Q: What does HSE06+D3(BJ) give for the (100) facet of Nb2S5 (space group C2) (7.8 Å film)?
A: The ionization energy is 6.95 eV.

Task: estimate the HSE06 result for a two-dimensional crystal of tetradymite-type Sb2SeTe2 (space group R-3m) (1 layer).
Answer: ionization energy 5.12 eV